When MgZr2Rh (P4mm) (at 3 GPa) is calculated with HISS (remark: without LO-TO splitting), the highest zone-center phonon is 305 cm-1.

When Mg2Hg2SeTe3 (P-4m2) is calculated with r2SCAN (remark: without LO-TO splitting), the highest zone-center phonon is 283 cm-1.

We ran PBEsol on VPbO2 (R-3m) (remark: without LO-TO splitting) and found that its highest zone-center phonon is 479 cm-1.

We ran r2SCAN on InGaCdO4 (R3m) (on the lattice of InGaZnO4) (remark: without LO-TO splitting) and found that its highest zone-center phonon is 735 cm-1.